DFT results

Task: estimate the HISS + one-dimensional multiphonon theory with HSE06 coupling result for the vacancy-C pair (V_O–C_O) in monoclinic hafnia (P21/c) (O sites with 4 Hf ligands, mean bond length 2.20 Å, and 3 Hf ligands, mean bond length 2.08 Å, net spin moment 0 μB when the charge is 0 and 1 μB when it is -1) (remark: other routes probably dominate; such values missed their lab check badly, and real capture can be far faster).
Answer: direct multiphonon capture cross-section at 300 K (electron capture at charge 0) 2.4e-16 cm²

Task: estimate the LAK on r²SCAN geometries result for an O atom (bonded to 1 Ga and 2 Zn; 2.75 Å from the defect) at interstitial H (charge +1; as a hydroxyl; nearest metals Ga at 2.3 Å, Zn at 2.6 Å, Zn at 2.6 Å, Ga at 3.1 Å and Zn at 3.1 Å) in a-Ga-Zn-O (cation ratio Ga:Zn = 2:1) (remark: such values missed their lab check; a learned potential made the glass).
Answer: quadrupole coupling C_Q of ¹⁷O -5.02 MHz

Q: What does HSE06 ΔSCF on r²SCAN geometries give for an In atom (with a share of the trapped electrons; neighbours O at 2.09, 2.13 and 2.20 Å; nearest metal In at 2.93 Å; 4.35 Å from the defect) at an O vacancy holding one H (charge -1; as H on metal; the missing O was bonded to 2 In and 1 Ga; nearest metals Ga at 1.9 Å, In at 2.3 Å, In at 2.3 Å, In at 3.3 Å and In at 3.5 Å) in amorphous 3:2:1 indium-gallium-zinc oxide (remark: not checked against measurements; a learned potential made the glass; it may ionize in a larger cell; metals trap two of the electrons, and in HSE06 such forms are almost never as stable as charge +1; without the cell's charged background, about 0.2 eV higher per unit of positive charge)?
A: The core-level In 3d binding-energy shift (relative to its element's mean in the defect-free film) is -0.86 eV.

Q: What does optB88-vdW//rev-vdW-DF2 give for OOH(ad) on an Ir(111) slab preloaded with 1.9 C5H4Et groups per nm² (simulation cell of 1.61 nm² in the surface plane) (remark: the same calculation in rev-vdW-DF2 missed its lab check on clean surfaces; an adsorbed state may be short-lived)?
A: The formation energy (against H2O(g) and H2(g)) is 2.88 eV.